Simulation summary

At the transition-state theory on rev-vdW-DF2//r2SCAN+rVV10 (no better than guessing on published processes) level, the initial uptake of tricarbonyl(trimethylenemethane)ruthenium after the inhibitor butanethiol (100 Pa; a layer with a one-molecule gap in each cell wherever it stays) on bare (001)-oriented C54 TiSi2 compared to amorphous SiO2 having 4.1 OH sites per square nanometer (precursor partial pressure 10 Pa) (remark: this method missed its lab check on sticking probabilities; first steps on ideal surfaces, not a film's selectivity; one patch of a glass that a learned potential made; the limits are for a further step that takes 1 s or no time; the reference surface relaxed to a lower form; the slab has a lower form; this approach missed its lab check on selectivity; uptake on TiSi2(001) is rough) shows a lower limit of log10 of the uptake rate on TiSi2(001) over that on SiO2 (150 °C) of -16.1, a lower limit of log10 of the uptake rate on TiSi2(001) over that on SiO2 (250 °C) of -13.4, a lower limit of log10 of the uptake rate on TiSi2(001) over that on SiO2 (350 °C) of -11.3, a upper limit of log10 of the uptake rate on TiSi2(001) over that on SiO2 (150 °C) of -10.0, a upper limit of log10 of the uptake rate on TiSi2(001) over that on SiO2 (250 °C) of -6.0 and a upper limit of log10 of the uptake rate on TiSi2(001) over that on SiO2 (350 °C) of -3.1.